Calculated properties

near-interface Fe_Ga with added H in a-SiO2/a-InGaZnO4 (model 2), 4.1 Å into the a-InGaZnO4 from interface 1 by HSE06 (remark: one site in one model; not checked against measurements) → ΔE_pass relative to H2 molecules, EF at mid-gap of a-InGaZnO4 (negative = exothermic) -1.93 eV